the gas-phase dissociative electron attachment e⁻ + CHF2CF2CHF2 → CHF2CF2CF2 + H⁻, parent molecule: 1,1,2,2,3,3-hexafluoropropane by B2GP-PLYP-D3(BJ)//ωB97X-D3(BJ) (remark: not checked against measurements) => thermochemical reaction threshold ΔE(0 K) 3.76 eV
electron-impact ion-pair formation from gas-phase IrH(PF3)3 yielding IrH(PF3)2⁺ and PF3⁻ by B2GP-PLYP-D3(BJ)//ωB97X-D3(BJ) (remark: not checked against measurements) => thermochemical reaction threshold ΔE(0 K) 10.80 eV
the gas-phase ion-pair formation e⁻ + [CuCl]2 → CuCl⁺ + CuCl⁻ + e⁻ by ωB97M-V//ωB97X-D3(BJ) (remark: not checked against measurements) => thermochemical reaction threshold ΔE(0 K) 10.94 eV
gas-phase dissociative ionization e⁻ + SnH3(NMe2) → SnH3⁺ + NMe2 + 2 e⁻ by r²SCAN-D4//ωB97X-D3(BJ) (remark: not checked against measurements) => thermochemical reaction threshold ΔE(0 K) 10.00 eV
the gas-phase dissociative electron attachment e⁻ + AuMe(CNMe) → Au(CNMe)⁻ (as loosely held pieces) + CH3, CNMe: methyl isocyanide by CCSD(T)//ωB97X-D3(BJ) (remark: not checked against measurements) => thermochemical reaction threshold ΔE(0 K) 1.59 eV
gas-phase EI fragmentation pathway ScOCl + e⁻ → ScCl + O⁺ + 2e⁻ by ωB97M-V//ωB97X-D3(BJ) (remark: not checked against measurements; a ground state's spin is unsure; spin-contaminated) => thermochemical reaction threshold ΔE(0 K) 20.69 eV
CoCl2⁻ + H2O⁺ ion-pair channel of gas-phase CoCl2(OH2) under electron impact by r²SCAN-D4//ωB97X-D3(BJ) (remark: not checked against measurements) => thermochemical reaction threshold ΔE(0 K) 10.51 eV
ion-pair production in the gas phase (e + CoF(CO)2 → Co(CO)2⁺ + F⁻ + e) by ωB97M-V//ωB97X-D3(BJ) (remark: not checked against measurements) => thermochemical reaction threshold ΔE(0 K) 8.01 eV
the gas-phase dissociative ionization e⁻ + MgClBr → MgBr⁺ + Cl + 2 e⁻ by B2GP-PLYP-D3(BJ)//ωB97X-D3(BJ) (remark: not checked against measurements) => thermochemical reaction threshold ΔE(0 K) 12.27 eV
gas-phase negative ion formation via e⁻ + GeI4 → GeI3 + I⁻ by ωB97M-V//ωB97X-D3(BJ) (remark: not checked against measurements) => thermochemical reaction threshold ΔE(0 K) -0.72 eV
gas-phase dissociative ionization e⁻ + Zr(OiPr)2 → Zr(OiPr) + OiPr⁺ (rearranged) + 2 e⁻ by r²SCAN-D4//ωB97X-D3(BJ) (remark: not checked against measurements; a ground state's spin is unsure) => thermochemical reaction threshold ΔE(0 K) 10.64 eV
the gas-phase dissociative ionization e⁻ + RhF3 → RhF2 + F⁺ + 2 e⁻ by PBE0-D3(BJ)//ωB97X-D3(BJ) (remark: not checked against measurements) => thermochemical reaction threshold ΔE(0 K) 19.95 eV
the gas-phase dissociative ionization e⁻ + Al(OH) → Al + OH⁺ + 2 e⁻ by ωB97M-V//ωB97X-D3(BJ) (remark: not checked against measurements) => thermochemical reaction threshold ΔE(0 K) 18.65 eV
gas-phase electron–LaOBr collision process yielding the LaO⁺ fragment ion, a neutral Br atom and 2 free electrons by B2GP-PLYP-D3(BJ)//ωB97X-D3(BJ) (remark: not checked against measurements) => thermochemical reaction threshold ΔE(0 K) 9.66 eV
gas-phase negative ion formation via e⁻ + SnF3Br → SnF3 + Br⁻ by r²SCAN-D4//ωB97X-D3(BJ) (remark: not checked against measurements) => thermochemical reaction threshold ΔE(0 K) -0.31 eV
gas-phase dissociative electron attachment e⁻ + Cu(dmap)2 → Cu(dmap) + dmap⁻, dmap: 1-dimethylamino-2-propoxo by B2GP-PLYP-D3(BJ)//ωB97X-D3(BJ) (remark: not checked against measurements) => thermochemical reaction threshold ΔE(0 K) 1.44 eV